r2SCAN+rVV10 run on Sn4As3 (R-3m) finished: D(E) averaged from about 0.4 eV below to about 0.4 eV above EF = 0.305 states/eV per atom
DFT (PBE) run on Cr2NCl (P3m1), (11-20)-oriented surface, 7.8 Å thin film (remark: doubtful) finished: work function = 4.6 eV
DFT-LDA run on Pt (Fm-3m), Ag substituting for Pt, 1 in 27 (remark: doubtful: it includes the strain energy of another functional's geometry) finished: substitution energy E_sub = 0.2 eV
vdW-DF-cx run on rutile-type PdF2 (P42/mnm), (100) surface, 12.0 Å film finished: work function = 6.7 eV